Calculated properties

Calculations on the reaction C5H13O2Si* + H2O → C5H14O3Si + H* at a full inhibitor layer of trimethoxy(propyl)silane (bound by Si(nPr)(OMe)3 + H* → SiC5H13O2* + CH4O; 2.8 per nm²) on OH-terminated amorphous SiO2 (4.1 OH nm⁻²) (1.45 nm² cell) with ωB97M-V//r²SCAN+rVV10 (remark: r2SCAN+rVV10 missed its lab check on layers' densities and losses; one patch of a glass that a learned potential made; the slab has a lower form) yield a transition-state energy relative to the adsorbed state of 1.46 eV, a transition-state energy relative to the separated reactants of 1.05 eV, an energy of the adsorbed products relative to the separated reactants of 0.23 eV, a ΔE_r for non-interacting reactants going to non-interacting products of 1.17 eV and an energy required to desorb the gaseous product of 0.94 eV.
Calculations on the reaction H2O(g) → OH* + H* (dissociative adsorption) at the two atoms of the upper terrace's last dimer (bare Si and bare Si) on clean Si(001)-(2×1) terraces separated by rebonded SB steps (4.73 nm² cell) with r²SCAN+rVV10 (remark: this method missed its lab check on barriers; the steps were kept buckled, though a level form with spins is lower in some methods) yield a forward reaction barrier from the adsorbed state of 0.49 eV, a transition-state energy relative to the separated reactants of -0.46 eV and an activation energy of the reverse reaction of 2.14 eV.